Computed values

In3AlGa2P6 (P31m) by GFN1-xTB (tight binding) => mean atomic volume 24 Å³/atom